DFT results

Crystal & System & Theory & Remark & Zero-point correction to the co-adsorption energy of both molecules before reaction [eV] & Zero-point correction to the reaction energy (from the separated reactants to the separated products) [eV] \\
\hline
zinc-blende ZnS(110), with one H2S for each top Zn, a third of them split into SH and H & etch step *Zn + *SH + HF(g) + NH3(g) → *Zn-F + H2S(g) + NH3(g) (HF turning SH into H2S, with NH3 as the proton's relay), 1.22 nm² cell & r2SCAN+rVV10 & - & 0.15 & -0.05 \\
OH/H-terminated GaAs(110) (OH on every top Ga, H on every top As) & etch step *Ga + *AsH + HCl(g) + H2O(g) → *Ga-Cl + *AsH-H + H2O(g) (HCl splitting its H-Cl bond over Ga and AsH, with H2O as the proton's relay), A = 1.35 nm² per surface cell & r2SCAN+rVV10 & the surface is metastable, as it has a lower form & 0.17 & 0.08 \\